Crystal & Symmetry & System & Method & r_min(Sb–S), charge state q = +3 [Å] & Displacement of Sb from the lattice site in charge state +3 [Å] & r_min(Sb–Cd), charge state q = +1 [Å] & Displacement of Sb from the lattice site in charge state +1 [Å] & r_min(Sb–Cd), charge state q = 0 [Å] & Displacement of Sb from the lattice site in charge state 0 [Å] \\
\hline
wurtzite CdS & P63mc, hexagonal & Sb_S center & hybrid DFT (HSE06) & 2.48 & 2.01 & 2.78 & 0.06 & 2.71 & 0.06 \\